| formula | space group | system | theory | electronic density of states near the Fermi level (within about 0.4 eV) [states/eV per atom] |
|---|---|---|---|---|
| tetragonal CuZr2Hf | P4/mmm | neutral Zr-on-Cu antisite (ZrCu), calculated in a cell of 32 atoms | GGA-PBEsol | 0.996 |
| monoclinic PdTa2S6 | C2/m | S-site Cl (ClS) (site 2 of 3), 1 of 18 replaced | OFR2 | 0.167 |